First-principles data

crystal, system, theory, sum of Fe atomic spin populations [electrons], sum of Ga atomic spin populations [electrons], sum of N atomic spin populations [electrons], sum of Sn atomic spin populations [electrons]
wurtzite GaN, "Fe substituting for Ga adjacent to Sn substituting for Ga, q = +1, S = 5/2, approximate Cs symmetry", DD-PBE0 on HSE06 geometries, 4.06, 0.11, 0.81, 0.01